Calculated properties

five-coordinate site of α-AlF3(01-12), top Al atom (originally bonded to 5 F) carrying 3 tfac (the surface has 3 F fewer; tfac = trifluoroacetylacetonate), lateral cell area of 1.92 nm²
functional: r2SCAN+rVV10
remark: a state may be metastable; crowded by its periodic images
Bader charge on Al: 2.62 e
net Bader charge of all ligands: -2.54 e
Δz(Al), outward positive: 2.68 Å
minimum Al-surface bond length: 1.78 Å
remaining back-bond count of the Al atom to the surface: 1

cubic lanthanum oxide in Ia-3, aluminum atom occupying a lanthanum lattice site (Al(La)), Wyckoff position 24d, coordinated by 6 O at an average distance of 2.45 Å
functional: r²SCAN
net atomic charge of Al from Bader analysis, defect charge state +2: 2.56 e
net atomic charge of Al from Bader analysis, defect charge state 0: 2.55 e
net atomic charge of Al from Bader analysis, defect charge state -1: 2.55 e
net atomic charge of Al from Bader analysis, defect charge state -2: 1.54 e

clean diamond(001)-(2×1) surface, neutral Al atom on C's site, 1.01 nm² slab cell
functional: r2SCAN+rVV10
remark: a structure isn't fully relaxed; its electronic state is in doubt
Bader charge of the Al atom (in the fourth atomic layer (between the dimer rows)): 2.40 e